Computed values

With LAK on r2SCAN geometries, we obtain for an O atom (bonded to 3 In and 1 Zn; 3.88 Å from the defect) at an O vacancy holding one H (charge +1; as H on metal; the missing O was bonded to 4 In; nearest metals In at 2.2 Å, In at 2.3 Å, In at 2.5 Å, In at 2.7 Å and Zn at 2.9 Å) in amorphous In-Zn oxide (In:Zn = 5:1) (remark: such values missed their lab check; a learned potential made the glass; the sign means little, as η is near 1) a C_Q(¹⁷O) of 2.33 MHz.
With r2SCAN ΔSCF on r2SCAN+rVV10 geometries, we obtain for a C atom (bonded to 3 H and N; one of 8 alike) of intact adsorbed Zr(NMe2)4 on pristine Rh(111) (coverage 1.01 per nm²) (remark: its lab check passed, but had no case like this) a C 1s core-level binding energy relative to E<sub>F</sub> (calibrated against one experimental peak) of 285.39 eV.
With HSE06 (relaxed in HSE06) + transition-state theory with r2SCAN prefactors, we obtain for V_O in a-In-Ga-Zn-O (In:Ga:Zn = 3:1:1) (168-atom sample no. 6) (remark: a learned potential made the glass; not checked against measurements) a diffusion activation energy of the defect (charge state +2, 100–400 °C) of 1.82 eV and a log₁₀(D₀ / cm² s⁻¹) for charge state +2, 100–400 °C of 1.0.
Calculations on the etch step (*O)2Si(OH)2 + H2O(g) → (*O)Si(OH)3 + *OH (H2O breaking the Si-O back bond, with a neighbouring group of the surface as the proton's relay) on hydroxylated α-quartz SiO<sub>2</sub>(0001) (9.7 geminal silanols/nm²) (1.44 nm² cell) with r2SCAN+rVV10 yield a Δμ<sub>z</sub> per cell (surface with adsorbed products − initial surface, z pointing out of the surface) of 0.06 e Å.
With DD-PBE0 on HSE06 geometries, we obtain for carbon at the aluminum position complexed with a vacancy on the aluminum sublattice (C<sub>Al</sub>–V<sub>Al</sub>) in α-aluminum(III) oxide (charge +2, spin 2, about C1 symmetry, nucleus: Al with 6 O at 1.82 to 2.05 Å, 1.89 Å from the atom with the most spin) (remark: the ground state is unsure; the isotropic part lacks core polarization) an isotropic component of the aluminum-27 hyperfine interaction of -6.60 MHz and a ²⁷Al dipolar hyperfine coupling b (A<sub>∥</sub> = a<sub>iso</sub> + 2b) of 0.29 MHz.
Calculations on the reaction MoO2Cl2 → MoO2Cl* + Cl* at a full inhibitor layer of aniline (bound by aniline → aniline*; 1.8 per nm²), less one molecule per cell, on bare Pt(111) surface (1.67 nm² cell, gas at 10 Pa) with transition-state theory on rev-vdW-DF2//r2SCAN+rVV10 (remark: not checked against measurements; the product can fall back, so it assumes a further step that takes 1 s; with estimated vibrations) yield a log10(net TOF / s⁻¹) at 250 °C, without competing reactions of 2.4, a log10(net TOF / s⁻¹) at 400 °C, without competing reactions of 0.4 and a log10(net TOF / s⁻¹) at 550 °C, without competing reactions of -2.0.
Calculations on an O atom (bonded to 1 In and 2 Ga; 3.16 Å from the defect) at an O vacancy holding one H (charge -1; as H on metal; the missing O was bonded to 3 In and 1 Ga; nearest metals In at 2.1 Å, In at 2.3 Å, Ga at 2.4 Å, In at 2.6 Å and Ga at 3.7 Å) in amorphous InGaZnO<sub>4</sub> with r2SCAN meta-GGA (remark: not checked against measurements; a learned potential made the glass; metals trap two of the electrons, and in HSE06 such forms are almost never as stable as charge +1; without the cell's charged background, about 0.2 eV higher per unit of positive charge; with the core hole its sign may differ) yield an initial-state ΔBE(O 1s) vs. the O mean in the defect-free film of 0.18 eV and an O 1s BE shift (initial state only, same atom, defective minus pristine) of -0.12 eV.
Calculations on the rhodium interstitial (Rh<sub>i</sub>) in beta-trisilicon tetranitride [#176] (net spin 0 μB at charge -1 and 1 μB at charge -2) with r2SCAN meta-GGA (remark: one charge is never the lowest (negative U); such energies were too low in their lab check) yield a vertical photoionization energy for electron emission from charge state -2 of 1.20 eV and a vertical optical emission energy, defect to valence band, charge -2 before capture of 3.79 eV.
With HSE06 (relaxed in HSE06) + transition-state theory with r2SCAN prefactors, we obtain for interstitial hydrogen in amorphous indium gallium zinc oxide (In:Ga:Zn = 1:3:6) (154-atom sample no. 2) (remark: a learned potential made the glass; the activation energy is too high, to judge by measurements) a diffusion activation energy of the defect (charge state +1, 100–400 °C) of 1.29 eV and a log₁₀(D₀ / cm² s⁻¹) for charge state +1, 100–400 °C of -0.6.
Calculations on β-SrSi2 [I41/amd] (r2SCAN structure) with r2SCAN+SOC + Boltzmann transport with a constant mean free path (remark: the same calculation in r2SCAN missed its lab check) yield an apparent charge-carrier density from the modulus of the mean Hall constant at 295 K of 6.95 ×10²² cm⁻³ and a Hall-effect mobility at 295 K per nm of carrier mean free path of 0.367 cm2/V·s.
With r2SCAN meta-GGA, we obtain for an O atom (bonded to 1 In, 1 Ga and 2 Zn at 1.79 to 2.26 Å) in amorphous In-Ga-Zn-O (In:Ga:Zn = 3:2:1) (defect-free, quenched sample 1) (remark: such values missed their lab check; a learned potential made the glass; the sign means little, as η is near 1) a C_Q(¹⁷O) of -2.50 MHz and an electric field gradient asymmetry parameter of 0.98.
With r2SCAN-D4//ωB97X-D3(BJ), we obtain for the gas-phase dissociative ionization e⁻ + tBu-amd → CH3C(N)NC(CH3)3⁺ (rearranged) + tBu + 2 e⁻ (parent molecule: the neutral radical of the N,N'-di-tert-butylacetamidinato ligand) (remark: not checked against measurements) a thermochemical threshold at 0 K of 8.33 eV.